First-principles data

formula; space group; method; result
cobalt trichloride; P-31m, no. 162; HISS; calculated VBM–CBM gap 3.96 eV
ordered Cd0.75Hg0.25Se0.5S0.5; Amm2, no. 38; HSE12; "hole conductivity effective mass (directional harmonic mean) 0.286 m₀; E_mix (ref. Cd3HgS4 and Cd3HgSe4, both Amm2) 5.729 meV per atom"